First-principles data

LiFeO2 (space group Fd-3m), transition: Curie / r2SCAN+U disordered spins / mean-field estimate of the Curie point from a disordered-spin calculation 117 K